Calculated properties

## rhombohedral AgTaCl6 in #148
PET-OMAD-S+D3(BJ) (machine-learned potential) results
elastic stiffness coefficient c44: 14.11 GPa
Poisson's ratio (Hill): 0.289
polycrystalline longitudinal sound velocity: 3.188 km/s
S-wave velocity of the polycrystalline material: 1.736 km/s
Debye characteristic temperature from elastic data: 203.9 K

## tetragonal ZrGaAl in #129
MACE-MPA-0 (machine-learned potential) results
elastic stiffness coefficient c44: 43.15 GPa
Poisson's ratio (Hill): 0.252
polycrystalline longitudinal sound velocity: 5.721 km/s
S-wave velocity of the polycrystalline material: 3.296 km/s
Debye characteristic temperature from elastic data: 416.5 K

## Ba3Sc2O6 in I4/mmm
PET-MAD-S 1.6 (machine-learned potential) results
elastic stiffness coefficient c44: 45.56 GPa
Poisson's ratio (Hill): 0.283
polycrystalline longitudinal sound velocity: 5.492 km/s
S-wave velocity of the polycrystalline material: 3.019 km/s
Debye characteristic temperature from elastic data: 391.5 K

## Sc3In3HfSe8 in R-3m
GGA-PBEsol results
elastic stiffness coefficient c44: 26.83 GPa
Poisson's ratio (Hill): 0.219
polycrystalline longitudinal sound velocity: 3.689 km/s
S-wave velocity of the polycrystalline material: 2.213 km/s
Debye characteristic temperature from elastic data: 248.2 K

## MgCdZnTeO6 in R3
SevenNet-l3i5 (machine-learned potential) results
elastic stiffness coefficient c44: 46.01 GPa
Poisson's ratio (Hill): 0.310
polycrystalline longitudinal sound velocity: 5.758 km/s
S-wave velocity of the polycrystalline material: 3.020 km/s
Debye characteristic temperature from elastic data: 441.3 K

## tetragonal AgHg2GaS4 in #121
GGA-PBEsol results
elastic stiffness coefficient c44: 25.16 GPa
ω_max(Γ) of the simulation cell: 327.2 1/cm
Poisson's ratio (Hill): 0.372
polycrystalline longitudinal sound velocity: 3.764 km/s
S-wave velocity of the polycrystalline material: 1.697 km/s
Debye characteristic temperature from elastic data: 200.1 K

## tetragonal Al4PAs2Sb in #82
GFN1-xTB (tight binding) results
elastic stiffness coefficient c44: 36.30 GPa
Poisson's ratio (Hill): 0.326
Vickers hardness (empirical model): 4.167 GPa
polycrystalline longitudinal sound velocity: 5.292 km/s
S-wave velocity of the polycrystalline material: 2.689 km/s
Debye characteristic temperature from elastic data: 318.6 K

## trigonal LuMn2O6 in #162
SevenNet-0 (machine-learned potential) results
elastic stiffness coefficient c44: 67.34 GPa
Poisson's ratio (Hill): 0.309
polycrystalline longitudinal sound velocity: 6.074 km/s
S-wave velocity of the polycrystalline material: 3.193 km/s
Debye characteristic temperature from elastic data: 474.0 K

## tetragonal W4Rh in #139
MACE-MPA-0 (machine-learned potential) results
elastic stiffness coefficient c44: 100.5 GPa
Poisson's ratio (Hill): 0.367
polycrystalline longitudinal sound velocity: 4.603 km/s
S-wave velocity of the polycrystalline material: 2.111 km/s
Debye characteristic temperature from elastic data: 283.6 K

## TiPdSi in P63mc
PET-OMat-S (machine-learned potential) results
elastic stiffness coefficient c44: 61.19 GPa
Poisson's ratio (Hill): 0.331
polycrystalline longitudinal sound velocity: 5.727 km/s
S-wave velocity of the polycrystalline material: 2.876 km/s
Debye characteristic temperature from elastic data: 386.1 K

## tetragonal MgYPtGe2 in #119
PET-OMat-S (machine-learned potential) results
elastic stiffness coefficient c44: 45.23 GPa
Poisson's ratio (Hill): 0.310
polycrystalline longitudinal sound velocity: 4.377 km/s
S-wave velocity of the polycrystalline material: 2.298 km/s
Debye characteristic temperature from elastic data: 286.6 K

## rhombohedral In5GaNP4As in #146
MACE-MPA-0+D3(BJ) (machine-learned potential) results
elastic stiffness coefficient c44: 24.30 GPa
ω_max(Γ) of the simulation cell: 434.2 1/cm
alloy formation enthalpy from the R3 parent compounds In6NP4As and Ga6NP4As: -14.42 meV per atom
Poisson's ratio (Hill): 0.333
Vickers hardness (empirical model): 4.324 GPa
polycrystalline longitudinal sound velocity: 4.716 km/s